Simulation summary

Formula & Symmetry & Theory & Remark & Result \\
\hline
orthorhombic In$_6$P$_3$As$_2$Sb & Pmm2 & optB88-vdW & doubtful: it includes the strain energy of another functional's geometry & heat of formation -0.2 eV per atom \\
orthorhombic CuAl$_3$ & Pmmn & HSE06 & - & electronic density of states near the Fermi level (within about 0.2 eV) 0.265 states/eV per atom \\
In3AsSb2 & P-3m1 & OFR2 & - & heat of formation -0.1 eV per atom \\
tetragonal ordered Mg$_{0.5}$Zn$_{0.5}$Zr$_2$ & P4/mmm & r2SCAN & - & theoretical density 5.757 g/cc; avg. NN distance r$_{NN}$ 3.035 Å; a-axis lattice constant 3.218 Å; lattice constant c 12.66 Å; mean bond length between the Zn site and its 12 nearest neighbours 3.004 Å \\